α-CrO4Sr2
functional: PBEsol
total magnetic moment per atom: 0.3 μB per atom

orthorhombic Fe5NiPt4 (Pmmm)
functional: GAM
total magnetic moment per atom: 1.8 μB per atom

tetragonal EuGe3Pd (100) surface (I4mm), film 6.6 angstroms in thickness
functional: HSE06
total magnetic moment per atom: 1.4 μB per atom

Fe2O7PV, film with its surfaces parallel to the (010) planes, ~8 Å thick ({11-20} of the parent hexagonal lattice), outermost O replaced by Se
functional: PBEsol
total magnetic moment per atom: 0.7 μB per atom

beta-uranium disilicide (11-20) surface, film 10.0 angstroms in thickness
functional: HSE06
remark: doubtful: the cells may be in different spin or electronic states, so their differences needn't come from the stated change
total magnetic moment per atom: 0.8 μB per atom

orthorhombic Ni5PPt6 (001) surface (Immm), film 17.2 angstroms in thickness
functional: PBEsol
total magnetic moment per atom: 0.3 μB per atom

tetragonal CrRu5Si4 (P4/mmm)
functional: HISS
remark: not the ground state
total magnetic moment per atom: 0.3 μB per atom

Fe2Ga2S5 (P63/mmc)
functional: rVV10
remark: not the ground state
total magnetic moment per atom: 0.7 μB per atom

Cs2VF4 (I4/mmm), (001) surface, 7.3 Å film
functional: r2SCAN
remark: not the ground state
total magnetic moment per atom: 0.4 μB per atom

orthorhombic Co4FeMnNi8Pd2 (Fmmm)
functional: PBEsol
total magnetic moment per atom: 1.1 μB per atom

triclinic AuCoF6 (P-1), isolated sheet, 1 ML
functional: r2SCAN
total magnetic moment per atom: 0.5 μB per atom

Cd4FeOTe4 (I-4)
functional: HSE06
total magnetic moment per atom: 0.4 μB per atom

monoclinic NiC4N2H8O4 (C2/m), isolated sheet, thickness of 2 layers
functional: r2SCAN+rVV10
total magnetic moment per atom: 0.1 μB per atom

tetragonal AsCoNdO (P4/nmm)
functional: PBEsol
total magnetic moment per atom: 0.9 μB per atom

monoclinic Fe3MnNi2 (001) surface (C2/m), film 5.2 angstroms in thickness
functional: PBEsol
total magnetic moment per atom: 2.2 μB per atom

monoclinic Li2NiO3 (010) surface (C2/m), film 4.2 angstroms in thickness
functional: PBEsol+SOC
total magnetic moment per atom: 0.4 μB per atom

tetragonal Co6Sc4TaZr (I4/mmm)
functional: r2SCAN+rVV10
total magnetic moment per atom: 0.3 μB per atom

tetragonal Ge2IrMo2Ni (001) surface (P-4m2), film 12.6 angstroms in thickness
functional: HSE06
total magnetic moment per atom: 0.3 μB per atom

monoclinic CaClFeO2 (C2/m)
functional: MS-B86bl
total magnetic moment per atom: 1.0 μB per atom

Co2Al3 (R-3m), (10-11) surface, 7.1 Å film
functional: PBEsol
total magnetic moment per atom: 0.3 μB per atom

tetragonal AsCeORu (P4/nmm)
functional: PBEsol
total magnetic moment per atom: 0.2 μB per atom

trigonal BaMo2O6 (P-31m)
functional: SOGGA
total magnetic moment per atom: 0.2 μB per atom

hexagonal AgPbSm (P6_3mc)
functional: PBEsol+SOC
total magnetic moment per atom: 1.9 μB per atom

monoclinic CoNi4Rh2Ru5 (Cm)
functional: HSEsol
total magnetic moment per atom: 0.9 μB per atom

L10 CoNi
functional: WC
total magnetic moment per atom: 1.2 μB per atom
lab value: Co0.5Ni0.5 (alloy, fcc, Fm-3m): saturation moment per atom = 1.173 μB (298 K)

monoclinic Cs2K2O4Os (010) surface (C2/m), film 9.6 angstroms in thickness
functional: HSE06
total magnetic moment per atom: 0.2 μB per atom

tetragonal Al2CoIr2Pt (I4/mmm)
functional: PBEsol
total magnetic moment per atom: 0.4 μB per atom

cubic Fe2GeMn (110) surface (F-43m), film 4.0 angstroms in thickness
functional: r2SCAN
total magnetic moment per atom: 2.4 μB per atom

rhombohedral Al4Ir2RhTi (R-3m)
functional: BEEF-vdW
remark: not the ground state
total magnetic moment per atom: 0.2 μB per atom

cubic F6FeFr3 (110) surface (Fm-3m), film 10.1 angstroms in thickness
functional: PBEsol
total magnetic moment per atom: 0.5 μB per atom

monoclinic Cu6MnPt2 (C2/m)
functional: HSEsol
remark: not the ground state
total magnetic moment per atom: 0.5 μB per atom

Ni4O5Zn, film with its surfaces parallel to the (001) planes, around 7 Å thick, {110} surface in the parent cubic setting, substitutional Co on the outermost Ni sites
functional: r2SCAN
total magnetic moment per atom: 1.0 μB per atom